Simulation summary

[RPBE] AsGaIn≡As• near Al₂O₃ on As-terminated In₀.₅Ga₀.₅As(001), 1.4 Å into the In0.5Ga0.5As from interface 2, the lower As-terminated (001) face of In0.5Ga0.5As against Al2O3, total charge 0, reaction: As-H → H in one of that atom's back bonds (remark: one path at one site in one model; the bonds that change differ from those named; the reactants have a lower arrangement; not checked against measurements): energy of the initial state relative to the neutral passivated site alone = 0.27 eV